{"compound": "Cs3BeF5", "space_group": "I4/mcm, No. 140", "method": "r2SCAN meta-GGA", "zz component of the Be electric-field-gradient tensor in its principal axis system [×10²¹ V/m²]": 0.00}
{"compound": "Mn2O3", "space_group": "P-1, No. 2", "method": "r2SCAN+U", "electron band mass [mₑ]": 1.40}
{"compound": "Rb2Na3I5", "space_group": "C2/m", "method": "r2SCAN+rVV10", "electron band mass [mₑ]": 0.33}
{"compound": "SeICl", "space_group": "P1", "method": "r2SCAN+rVV10 shifted to the HSE06 gap", "refractive index (589 nm, 36° from c)": 2.27, "real part of the refractive index at 589 nm with the electric field 34° off the a axis": 2.76, "refractive index n at 28° from [010] (λ = 589 nm)": 3.13}
{"compound": "C35H24Cu2N2O14", "space_group": "P-1, No. 2", "method": "r2SCAN+rVV10 shifted to the HSE06 gap", "refractive index n at 45° from [010] (λ = 589 nm)": 1.60, "refractive index (589 nm, 54° from c)": 1.64, "real part of the refractive index at 589 nm with the electric field 25° off the a axis": 1.73}
{"compound": "Zr5Mn4Ga", "space_group": "Pmmm", "method": "r2SCAN meta-GGA", "zz component of the Ga electric-field-gradient tensor in its principal axis system [×10²¹ V/m²]": -7.15, "EFG asymmetry parameter η at the Ga site": 0.63, "Ga quadrupolar coupling constant C_Q (absolute value) [MHz]": 29.5, "highest pure quadrupole resonance frequency of gallium [MHz]": 15.7}
{"compound": "La3Ni4As4", "space_group": "Immm, No. 71", "method": "r2SCAN meta-GGA", "Drude plasma energy ħΩ_p [eV]": 2.31, "rms band velocity at the Fermi level [×10⁵ m/s]": 3.02, "product of resistivity and mean free path [×10⁻¹⁶ Ω m²]": 29.4, "ω_p,min [eV]": 1.24, "largest principal plasma frequency [eV]": 2.71, "ρλ product along the best axis [×10⁻¹⁶ Ω m²]": 21.0}
{"compound": "Ca2NiSbO6", "space_group": "P-1", "method": "r2SCAN+U", "per-atom electron population of the occupied O(2p) states": 5.2, "occupied O 2p band centre relative to the VBM [eV]": -2.29}